Simulation summary

When a neutral Nb interstitial in Ba2TiNbO6 (space group P4/mmm) (30-atom cell) is calculated with LAK, the mean density of states in a window of roughly ±0.4 eV centred on EF is 0.268 states/eV per atom.

We ran SCAN on Sc3O (space group P63/mcm, hexagonal) and found that its mean density of states in a window of roughly ±0.4 eV centred on EF is 1.018 states/eV per atom.

When alpha-Sn is calculated with rVV10, the mean density of states in a window of roughly ±0.4 eV centred on EF is 0.096 states/eV per atom.

We ran HSE06 on neutral B_{i} in Ba2Pt3ZnSi4 (space group P-4m2, tetragonal) (30 atoms/cell) and found that its mean density of states in a window of roughly ±0.4 eV centred on EF is 0.348 states/eV per atom.

When neutral Va_{Ta} in TaNb2SiC4 (space group P3m1, trigonal) (32 atoms/cell) is calculated with mTASK, the mean density of states in a window of roughly ±0.4 eV centred on EF is 0.334 states/eV per atom.

We ran r2SCAN on Lu_{Ra} in Ra2SrPtO6 (space group Fm-3m, cubic) (1-in-8 replacement) and found that its mean density of states in a window of roughly ±0.4 eV centred on EF is 0.625 states/eV per atom.

We ran r2SCAN on neutral Va_{Zr} in ScZrRuAg (space group P4mm, tetragonal) (32 atoms/cell) and found that its mean density of states in a window of roughly ±0.4 eV centred on EF is 0.633 states/eV per atom.

We ran HSE06 on Zr3ScIr6In4 (space group Pm, monoclinic) and found that its mean density of states in a window of roughly ±0.4 eV centred on EF is 0.475 states/eV per atom.

When a neutral H interstitial in Ti3NTe (space group Cmcm) (30-atom cell) is calculated with HSE06, the mean density of states in a window of roughly ±0.4 eV centred on EF is 0.498 states/eV per atom.

We ran HSE06 on neutral Rh_{Sn} (4-fold site) in SrRh2Sn2 (space group P4/nmm, tetragonal) (30 atoms/cell) and found that its mean density of states in a window of roughly ±0.4 eV centred on EF is 0.429 states/eV per atom.

We ran r²SCAN+SOC on Mo_{Sc} in B1 ScSe (1-in-16 replacement) and found that its mean density of states in a window of roughly ±0.4 eV centred on EF is 0.600 states/eV per atom.

We ran r2SCAN on Rh3Ni5 (space group Cmmm, orthorhombic) and found that its mean density of states in a window of roughly ±0.4 eV centred on EF is 1.137 states/eV per atom, its spin polarisation of the electronic states near the Fermi level is -50.96 % and its maximum spin magnetic moment on a single atom is 0.939 Bohr magnetons.

When neutral N_{C} (next to 4 Hf and 2 Zr) in HfZrCN (space group P4mm, tetragonal) (48 atoms/cell) is calculated with HSEsol, the mean density of states in a window of roughly ±0.4 eV centred on EF is 0.199 states/eV per atom.

We ran HSE06 on N_{B} in GdRu3B2 (space group P6/mmm, hexagonal) (1-in-12 replacement) and found that its mean density of states in a window of roughly ±0.4 eV centred on EF is 0.409 states/eV per atom, its spin polarisation of the electronic states near the Fermi level is 30.17 %, its total magnetic moment per cell is 38.62 Bohr magnetons and its maximum spin magnetic moment on a single atom is 7.199 Bohr magnetons.

We ran r2SCAN on Sr2Au5Al5 (space group Pmmm) and found that its mean density of states in a window of roughly ±0.4 eV centred on EF is 0.359 states/eV per atom.

We ran r²SCAN+D4 on Cu5ZnO8 (space group F-43m) and found that its mean density of states in a window of roughly ±0.4 eV centred on EF is 0.349 states/eV per atom, its spin polarisation of the electronic states near the Fermi level is 56.54 % and its maximum spin magnetic moment on a single atom is 0.949 Bohr magnetons.